Calculated properties

crystal, space group, method, λ, conduction-electron mean free path at 300 K [nm]
RhZn, Pm-3m, GGA-PBEsol, 0.194, 16.33